{"compound": "PtGeF6", "space_group": "#12", "method": "hybrid DFT (HSE06)", "theoretical Eg (1L) [eV]": 3.77}
{"compound": "CeOI2", "space_group": "R3m", "method": "hybrid DFT (HSE06)", "theoretical Eg (1L) [eV]": 0.97}
{"compound": "InSbTe3", "space_group": "#160", "method": "hybrid DFT (HSE06)", "theoretical Eg (1L) [eV]": 0.66}
{"compound": "TiNI", "space_group": "#59", "method": "hybrid DFT (HSE06)", "theoretical Eg (1L) [eV]": 0.65}
{"compound": "AlOCl", "space_group": "#59", "method": "hybrid DFT (HSE06)", "theoretical Eg (1L) [eV]": 7.49}
{"compound": "Pb2As3O6Cl", "space_group": "#62", "method": "hybrid DFT (HSE06)", "theoretical Eg (1L) [eV]": 4.83}
{"compound": "AsTeBr", "space_group": "#156", "method": "r2SCAN+rVV10", "theoretical Eg (1L) [eV]": 1.67, "theoretical minimum direct band gap of the monolayer [eV]": 1.97}
{"compound": "ordered W0.5Mo0.5Te2", "space_group": "#8", "method": "r2SCAN+rVV10", "theoretical Eg (1L) [eV]": 0.00}
{"compound": "Y2O2IBr", "space_group": "P4mm", "method": "hybrid DFT (HSE06)", "theoretical Eg (1L) [eV]": 4.55}
{"compound": "Ba2SeBr2", "space_group": "#166", "method": "r2SCAN+rVV10", "theoretical Eg (1L) [eV]": 3.61, "theoretical minimum direct band gap of the monolayer [eV]": 3.76}
{"compound": "Cu2PdF8", "space_group": "#12", "method": "hybrid DFT (HSE06)", "theoretical Eg (1L) [eV]": 3.42}
{"compound": "NiPd3Te8", "space_group": "#12", "method": "hybrid DFT (HSE06)", "theoretical Eg (1L) [eV]": 0.24}
{"compound": "Mg2Al2Te5", "space_group": "#164", "method": "hybrid DFT (HSE06)", "theoretical Eg (1L) [eV]": 1.61}
{"compound": "TiS2", "space_group": "#166", "method": "hybrid DFT (HSE06)", "theoretical Eg (1L) [eV]": 0.79}
{"compound": "HgInSBr", "space_group": "#156", "method": "r2SCAN+rVV10", "theoretical Eg (1L) [eV]": 2.34, "theoretical minimum direct band gap of the monolayer [eV]": 2.50}
{"compound": "BeNH", "space_group": "#129", "method": "hybrid DFT (HSE06)", "theoretical Eg (1L) [eV]": 4.20}
{"compound": "NiRh2F11", "space_group": "#45", "method": "r2SCAN+U+rVV10", "theoretical Eg (1L) [eV]": 0.15}
{"compound": "TaBTe", "space_group": "R-3m", "method": "r2SCAN+rVV10", "theoretical Eg (1L) [eV]": 0.00}
{"compound": "RhBrCl2", "space_group": "#12", "method": "hybrid DFT (HSE06)", "theoretical Eg (1L) [eV]": 3.07}
{"compound": "SrSb2F12", "space_group": "#5", "method": "r2SCAN+rVV10", "theoretical Eg (1L) [eV]": 6.04, "theoretical minimum direct band gap of the monolayer [eV]": 6.11, "theoretical SOC-included band gap Eg of the monolayer [eV]": 6.04}
{"compound": "CuSbS2", "space_group": "#62", "method": "r2SCAN+rVV10", "theoretical Eg (1L) [eV]": 0.60, "theoretical SOC-included band gap Eg of the monolayer [eV]": 0.58}
{"compound": "CaB5O8(OH)·H2O", "space_group": "P21/c", "method": "hybrid DFT (HSE06)", "theoretical Eg (1L) [eV]": 7.30}
{"compound": "TlInGe2Br8", "space_group": "#2", "method": "hybrid DFT (HSE06)", "theoretical Eg (1L) [eV]": 3.41}
{"compound": "NaSCN·2H2O", "space_group": "#2", "method": "hybrid DFT (HSE06)", "theoretical Eg (1L) [eV]": 5.21}
{"compound": "Cu2WTe4", "space_group": "#121", "method": "hybrid DFT (HSE06)", "theoretical Eg (1L) [eV]": 1.19}
{"compound": "SrBiSe2F", "space_group": "#129", "method": "hybrid DFT (HSE06)", "theoretical Eg (1L) [eV]": 1.06}
{"compound": "LaI2Br", "space_group": "#63", "method": "hybrid DFT (HSE06)", "theoretical Eg (1L) [eV]": 3.56}
{"compound": "C7H7NO6Sr", "space_group": "#2", "method": "hybrid DFT (HSE06)", "theoretical Eg (1L) [eV]": 4.71}
{"compound": "CaV2O2F8", "space_group": "#12", "method": "hybrid DFT (HSE06)", "theoretical Eg (1L) [eV]": 5.48}
{"compound": "C10H8Cl2MnN2", "space_group": "#50", "method": "hybrid DFT (HSE06)", "theoretical Eg (1L) [eV]": 2.12}
{"compound": "Ca2IrGa", "space_group": "#160", "method": "r2SCAN+rVV10", "theoretical Eg (1L) [eV]": 0.00}
{"compound": "Mg2MnBr6", "space_group": "#162", "method": "hybrid DFT (HSE06)", "theoretical Eg (1L) [eV]": 5.05}